DFT results

GaAlSeS, two-dimensional structure, two layers, turned 180°, Se over Se; HSE06+D3; computed Eg (direct) 2.944 eV; interlayer binding energy Eb of the two sheets 0.188 J/m²
GaSe, sheet, two layers, turned 180°, Se over Se; r²SCAN+D4; computed Eg (direct) 2.113 eV
VSe2H, two-dimensional structure, two layers, turned 180°, Se over Se; HISS; computed Eg (direct) 2.783 eV
PbSnSe2, two-dimensional structure; rVV10; computed Eg (direct) 0.578 eV
PbZnSeTe, two-dimensional structure; HISS; computed Eg (direct) 2.145 eV
Mg2Ga2S5, sheet, two layers, parallel, S over Ga; HISS; computed Eg (direct) 3.010 eV
SrH2S2, sheet, two layers, parallel, H over S; HSE12s; computed Eg (direct) 4.876 eV
Te2Se, two-dimensional structure; HSE06+D3; computed Eg (direct) 1.495 eV
SnHgSe2, two-dimensional structure, two layers, parallel, Se over Se; HSE06+D3(BJ); computed Eg (direct) 0.351 eV
Ca2In2S5, two-dimensional structure, two layers, parallel, S over a deeper S; r²SCAN+rVV10; computed Eg (direct) 1.125 eV
GaTeSiAs, two-dimensional structure; HSE06+D3; computed Eg (direct) 1.963 eV
BSe, two-dimensional structure; N12-SX; computed Eg (direct) 4.332 eV
NbS2H, two-dimensional structure, two layers, parallel, S over H; LDA; computed Eg (direct) 2.109 eV
Sb2S2Te, two-dimensional structure, two layers, parallel, S over Te; HSE06+D3; computed Eg (direct) 1.515 eV; interlayer binding energy Eb of the two sheets 0.218 J/m²
NiO2, two-dimensional structure, two layers, turned 180°, O over Ni; HISS; computed Eg (direct) 3.684 eV
SnGeTe2, two-dimensional structure, two layers, parallel, Sn over Te; mTASK (remark: doubtful: the gap is so narrow that the bands may be crossed or inverted); computed Eg (direct) 0.740 eV
SiP, sheet, two layers, parallel, P over Si; r²SCAN; computed Eg (direct) 2.268 eV
GeP, two-dimensional structure, two layers, parallel, P over Ge; HISS; computed Eg (direct) 2.874 eV
ZnSnO3, two-dimensional structure, two layers, parallel, O over Zn; HSE06+D3(BJ); computed Eg (direct) 0.273 eV
SiS2, sheet, two layers, turned 180°, S over a deeper S; rVV10; computed Eg (direct) 1.821 eV
MgSnSi2O6, two-dimensional structure; HSE12; computed Eg (direct) 5.056 eV
PbAt2, two-dimensional structure; rev-vdW-DF2; computed Eg (direct) 2.478 eV
Sb2SSe2, two-dimensional structure, two layers, turned 180°, Se over Se; HSE06+D3; computed Eg (direct) 0.943 eV; interlayer binding energy Eb of the two sheets 0.156 J/m²
CaTlSCl, two-dimensional structure, two layers, parallel, Tl over Cl; r²SCAN+rVV10; computed Eg (direct) 1.653 eV
SnAt2, sheet, two layers, parallel, At over At; HSE06; computed Eg (direct) 2.226 eV
LuOBr, two-dimensional structure, two layers, turned 180°, Br over O; HISS+SOC; computed Eg (direct) 5.545 eV
Sc2Se3, two-dimensional structure; N12-SX; computed Eg (direct) 2.959 eV
Pb2Bi2S5, two-dimensional structure, two layers, parallel, S over a deeper S; sX-LDA; computed Eg (direct) 1.024 eV
HfSSe, two-dimensional structure, two layers, parallel, Se over S; PBE0@PBE; computed Eg (direct) 3.264 eV
Ga2TeSe, two-dimensional structure, two layers, parallel, Se over a hollow; r²SCAN+D3(BJ); computed Eg (direct) 1.360 eV
CaMgSbI, sheet, two layers, parallel, I over Ca; r²SCAN; computed Eg (direct) 2.616 eV
LaFI2, two-dimensional structure; TASK; computed Eg (direct) 3.830 eV